First-principles data

PBE run on Al1 In2 N5 Sc1 Y1 (Imm2) (remark: doubtful: the cell and its end members may not have kept one structure) finished: ΔH_mix relative to Sc2In2AlN5 (Imm2) and Y2In2AlN5 (Imm2) = -0.655 meV atom⁻¹